NiV2O6 [P-3]
functional: r²SCAN
ΔEf: -2.21 eV atom⁻¹